First-principles data

Formula & Symmetry & System & Method & Remark & Result & expt. \\
\hline
HgAg2SiS4 & I-42m & - & r2SCANh & - & calculated band gap 1.46 eV & - \\
Ti2MoAu & Fm-3m & (110) surface, 6.7 Å film & DFT (r2SCAN) & - & mean distance to the nearest neighbour 2.686 Å; distance between the film's outermost nuclei 4.429 Å; shortest distance between two atoms 2.629 Å & - \\
Y2RhGa3 & - & (10-10) film, about 14 Å thick (on the ordered crystal's own axes) & HSEsol & - & work function 3.16 eV & - \\
Hg4SeTe3 & Pmn21 & neutral H_i defect, 32 atoms per supercell, pure elements as reference & DFT (PBEsol) & doubtful & formation energy 0.81 eV & - \\
Ni2MnW(100) & I4/mmm & 7.1 Å slab & DFT (r2SCAN) & - & density of states within about 0.2 eV of the Fermi level 0.643 states/eV per atom; spin polarisation near the Fermi level -33.36 %; largest spin moment on one atom 4.023 μB & - \\
MnCu3LiSe4 & P-43m & - & DFT (PBEsol) & - & density of states within about 0.4 eV of the Fermi level 0.431 states/eV per atom; spin polarisation near the Fermi level 84.32 %; largest spin moment on one atom 3.067 μB & - \\
TiMnF6 & Fm-3m & - & MACE-MPA-0 (machine-learned potential) & - & bulk modulus 89 GPa & - \\
AuK5I4 & I4/mmm & neutral v_K defect (next to 6 I), 30-atom host supercell & DFT (PBEsol) & - & net spin moment of the cell 1 μB; largest spin moment on one atom 0.274 μB & - \\
L12 FePd3 & Pm-3m & Bi substituting for Pd, 1 in 24 & DFT (PBEsol) & doubtful & net spin moment of the cell 32.94 μB & - \\
Ru3Ir2Ni & P3m1 & (11-20) surface, 5.4 Å film & DFT (PBEsol) & - & surface energy 3.52 J/m² & - \\
ZnAg3Y4(110) & P4/mmm & 7.5 Å slab & r2SCAN+D3(BJ) & - & work function 3.37 eV & - \\
TaCl4 & C2/m & Sb_Ta defect, 1 of 12 replaced & HSE06+D3(BJ) & - & substitution energy 3.46 eV & - \\
BaO6Cl2 & Fdd2 & N_O defect (site 2 of 3), 1 of 24 replaced & SevenNet-0 (machine-learned potential) & - & substitution energy 3.81 eV & - \\
SrCaAg & I4mm & - & optPBE-vdW & - & volume 34.0 Å³ per atom & - \\
SrAgCrTe3 & P21/m & (010) surface, 4.2 Å film & r2SCAN+rVV10 & - & largest spin moment on one atom 3.417 μB & - \\
cubic AlN & F-43m & Hf_Al defect, x_Hf = 6.25% & TPSSh & - & calculated widest gap near the Fermi level 3.772 eV; calculated gap between filled and empty levels 0.000 eV & undoped AlN (zinc blende, F-43m): band gap = 5.34 eV (indirect) \\